First-principles data

## orthorhombic TaNb3Bi4 [Pmm2]
GGA-PBE results
remark: doubtful: it includes the strain energy of another functional's geometry
formation enthalpy: 0.4 eV atom⁻¹